Calculated properties

C7H11MnN5O7 (P-1) was studied in r²SCAN+rVV10, where its electron mass (at 10° from [1−10]) equals 24 m_e.

Within r2SCAN, YDyTb₂N₄ (P2/m, monoclinic) is found to have an electron mass (along b) of 0.18 m_e, an electron mass (along [10−1]) of 0.19 m_e and an electron mass (along [101]) of 0.20 m_e.

CdHg₂F₆ (P4₂/mnm, tetragonal) was studied in r2SCAN, where its electron mass (in the ab plane) equals 0.42 m_e and its electron mass (along c) equals 0.39 m_e.

Within r²SCAN+rVV10, C₁₂H₁₅N₅O₅ (P1̄, triclinic) is found to have an electron mass (at 5° from c) of 6.0 m_e, an electron mass (at 15° from the normal to the ac plane) of 6.4 m_e and an electron mass (at 11° from the normal to the bc plane) of 18 m_e.

tetragonal barium magnesium disilicate was studied in r2SCAN, where its electron mass (in the ab plane) equals 0.47 m_e and its electron mass (along c) equals 0.57 m_e.

Within r2SCAN, CoCN2 (P63/mmc) is found to have an electron mass (in the ab plane) of 2.5 m_e.

Within r²SCAN+rVV10, C₁₁H₆ClN₄O₃Re (P1̄, triclinic) is found to have an electron mass (at 19° from [110]) of 2.1 m_e, an electron mass (at 19° from [1−10]) of 6.8 m_e and an electron mass (normal to the ab plane) of 38 m_e.

Within r2SCAN, Y₂TeO₆ (P2₁/c, monoclinic) is found to have an electron mass (along b) of 0.68 m_e, an electron mass (at 4° from the normal to the bc plane) of 0.85 m_e and an electron mass (at 4° from c) of 0.96 m_e.

Within r2SCAN, VCa₅N₅ (Pbcm, orthorhombic) is found to have an electron mass (along b) of 0.58 m_e, an electron mass (along c) of 0.58 m_e and an electron mass (along a) of 1.4 m_e.

Within r²SCAN+rVV10, C₁₀H₁₂N₆O₂ (P2₁/c, monoclinic) is found to have an electron mass (along a) of 2.4 m_e, an electron mass (normal to the ab plane) of 8.0 m_e and an electron mass (along b) of 50 m_e.

Within r2SCAN, Al₂MnSe₃S (P1, triclinic) is found to have an electron mass (at 7° from [1−1−1]) of 1.5 m_e, an electron mass (at 25° from the normal to the bc plane) of 2.4 m_e and an electron mass (at 18° from [01−1]) of 5.1 m_e.

Cs4EuBr6 (R-3c) was studied in r²SCAN+rVV10, where its electron mass (in the ab plane) equals 0.41 m_e and its electron mass (along c) equals 0.37 m_e.

Ho₂SiI₂ (R3̄m, rhombohedral) was studied in r²SCAN+rVV10, where its electron mass (in the ab plane) equals 0.21 m_e and its electron mass (along c) equals 6.8 m_e.

Within r2SCAN, RbCs₂SiF₇ (Cmmm, orthorhombic) is found to have an electron mass (along b) of 0.46 m_e, an electron mass (along a) of 0.48 m_e and an electron mass (along c) of 0.50 m_e.

Within r²SCAN+rVV10, ZnCeKTe₃ (Cmcm, orthorhombic) is found to have an electron mass (along a) of 8.6 m_e and an electron mass (along c) of 22 m_e.

ZnDyPO (R3̄m, rhombohedral) was studied in r2SCAN, where its electron mass (in the ab plane) equals 0.68 m_e and its electron mass (along c) equals 0.91 m_e.